First-principles data

- rhombohedral BiInS3 in R3m, no. 160, constrained to the BiInSe3 lattice: r²SCAN+D3(BJ) (remark: doubtful) hole effective mass (harmonic mean over directions) 1.119 m0
- monoclinic CBr4 in C2/c, no. 15, P = 8 GPa: revTPSS hole effective mass (harmonic mean over directions) 1.766 m0
- triclinic CH3N3O2S in P-1, no. 2, uniaxial strain ∥ [001]: +1%: LDA hole effective mass (harmonic mean over directions) 4.870 m0
- monoclinic Mg2ZrTiN4 in P2/m, no. 10: PBEsol hole effective mass (harmonic mean over directions) 0.440 m0
- triclinic Sr4As2ClBr in P-1, no. 2, P = 3 GPa: PBEsol (remark: doubtful: the gap is so narrow that the bands may be inverted) hole effective mass (harmonic mean over directions) 0.219 m0
- KAg2PCl6 in R3, +3% biaxial strain in the (0001) plane, other dimensions held: vdW-DF2 (remark: doubtful) hole effective mass (harmonic mean over directions) 1.948 m0
- monoclinic Pb3MoO6 in C2/m, no. 12, -1% equibiaxial strain in (001): WC hole effective mass (harmonic mean over directions) 0.603 m0
- monoclinic CsNa2TaSe3O in Cm, no. 8: PBEsol hole effective mass (harmonic mean over directions) 1.055 m0
- SbNO in I212121, -1.5% uniaxial strain along [001]: MS2 hole effective mass (harmonic mean over directions) 3.917 m0
- monoclinic C15H7Cl2N4O2 in P21/c, no. 14, P = 2 GPa: r²SCAN+D4 hole effective mass (harmonic mean over directions) 0.837 m0
- rhombohedral Lu2MoWN6 in R3, no. 146: r²SCAN (remark: doubtful) hole effective mass (harmonic mean over directions) 0.930 m0
- monoclinic Pb2Cd4Se3Te3 in Cm, no. 8, P = 1.5 GPa: PBEsol hole effective mass (harmonic mean over directions) 0.645 m0